formula	space group	case	functional	remark	result	expt.
Mn6FeZnN2 (manganese iron zinc nitride)	P4/mmm	-	r²SCAN	-	atomic volume 12.2 Å3/atom	-
Ba2Sb2O7	Imma	-	r²SCAN	-	K0 139 GPa	-
La3AlS6 (lanthanum aluminum sulfide)	Cmc2_1	-	r²SCAN	-	reaction energy for loss of solid sulfur 2.29 eV per S atom; relative mass loss Δm/m0 for the first S removal step 7.6 %	-
Co2(AsO4)Cl	P4/nmm	-	r²SCAN	-	ρ 4.87 g/cm^3; energy relative to the most stable decomposition products 55 meV/atom; cohesion energy 4.31 eV/atom	-
V6NiGa intermetallic	Pm-3	(321)-oriented surface	r²SCAN	-	surface energy 2.52 J m⁻²	-
cubic MoBaO3	-	-	r²SCAN+DMFT at 600 K, paramagnetic	-	instantaneous local moment from dynamical mean-field theory 1.814 μB; DMFT local moment m_loc on long timescales 0.63 μB; charge gap of the paramagnetic DMFT solution 0.0 eV	-
CaRhIn2 intermetallic	Pnma	-	r²SCAN	-	K0 73 GPa	-
tantalum digermanide	P6_222	-	r²SCAN	-	G 117 GPa; E-modulus 284 GPa	-
AlI3	C2/m	-	diffusion Monte Carlo on cohesion (with LDA's fixed nodes)	-	DMC cohesive energy 2.69 eV/atom	AlI3 (P21/c): cohesive energy 2.46 eV per atom (heats of formation)
stannite InZn2CuSe4	-	-	r²SCAN	-	calculated electronic band gap 0.71 eV	-
Ga4GeSb2Se	I-42m	-	r²SCAN+rVV10	-	net magnetization 0.00 μB per atom	-
Ba8Bi4O17 (barium bismuth oxide)	Cm	(11-1)-oriented surface	r²SCAN	perhaps lowered by a distortion	surface energy 0.68 J m⁻²	-
α-tellurium dioxide	P4_12_12	-	diffusion Monte Carlo on cohesion (with LDA's fixed nodes)	-	DMC cohesive energy 3.53 eV/atom	cohesive energy 3.57 eV per atom (heats of formation)
TeSe2	C2	-	r²SCAN+rVV10	-	K0 22 GPa	-
BaIn2C2 (barium indium carbide)	P-3m1	-	G0W0 with the Wannier-Mott model (from r²SCAN)	with the binding by the Wannier-Mott model	calculated G0W0+BSE optical gap 0.40 eV; lowest direct exciton energy (G0W0+BSE) 0.40 eV	-
Ba2La4CuPtO10	Cmmm	-	r²SCAN+U+rVV10	-	calculated minimum direct band gap 1.78 eV	-
epsilon-tantalum nitride (11-22)	P-62m	-	r²SCAN	-	surface energy 2.72 J m⁻²	-
Ta2Ga5 intermetallic	P4/mbm	-	r²SCAN	-	atomic volume 16.9 Å3/atom	-
Zr2NiAl3 intermetallic	R-3m	-	PBEsol	-	ωln 18.0 meV; London magnetic penetration depth of the defect-free crystal 76 nm; ξ0 (clean limit) 616 nm; twice the first moment of the Eliashberg function α²F(ω) 181 meV²	-
B2 CoHf	-	-	PBEsol+DMFT at 600 K with a fixed double counting, paramagnetic	-	charge gap of the paramagnetic DMFT solution 0.0 eV; DMFT mass enhancement 1.73; γ_DMFT per f.u. 8.7 mJ/(mol K²); largest DMFT instantaneous local moment m_inst along the spin quantisation axis 1.49 μB; largest screened local moment along one axis from paramagnetic DMFT 0.49 μB	-
ordered Sr0.75Ca0.25SiO3	C2	-	HSE06	-	calculated minimum direct band gap 6.20 eV; calculated fundamental gap including spin–orbit effects 6.20 eV	-
BiYSrBaO6	F-43m	-	HSE06	-	calculated electronic band gap 3.97 eV	-
NaTi4Te8	R-3m	-	r²SCAN+rVV10	-	K0 22 GPa	-
Zr5Co	Cmcm	-	r²SCAN	-	ρ 6.79 g/cm^3; energy relative to the most stable decomposition products 82 meV/atom; cohesion energy 5.55 eV/atom; electronic DOS g(EF) 0.90 per eV per atom	-
TiWP2 (titanium tungsten phosphide)	P-3m1	-	r²SCAN	-	calculated electronic band gap 0.00 eV	-
Ge3Se4	P2_12_12_1	-	r²SCAN+rVV10	-	atomic volume 26.8 Å3/atom	-
Ba3Rh intermetallic	Immm	-	PBEsol+DMFT at 600 K with a fixed double counting, paramagnetic	-	charge gap of the paramagnetic DMFT solution 0.0 eV; DMFT mass enhancement 1.01; γ_DMFT per f.u. 6.7 mJ/(mol K²); largest DMFT instantaneous local moment m_inst along the spin quantisation axis 0.83 μB; largest screened local moment along one axis from paramagnetic DMFT 0.01 μB	-
ordered Mg0.2Cd0.8S	I-4	-	a photovoltaic cell's simulation (drift-diffusion, with HSE06's gap and AMSET on r²SCAN+U's bands)	-	power conversion efficiency under lamp illumination 4.717 %; FF under lamp light 83 %; short-circuit photocurrent normalised to incident optical power from the lamp 38 mA/W; Voc under lamp light 1.47 V	-
Ga2SnO4 (gallium tin oxide)	Ama2	-	r²SCAN	-	G 24 GPa; E-modulus 64 GPa	-
Y3ZnIn2 intermetallic	P4/mmm	(001)-oriented surface	PBEsol	-	surface energy 1.32 J m⁻²	-
ordered Mg0.5Hg0.5Te	P-4m2	-	r²SCAN+rVV10	-	G 13 GPa; E-modulus 35 GPa	-
Pa3Ge	Pm-3m	(111) surface	r²SCAN	-	surface energy 1.44 J m⁻²	-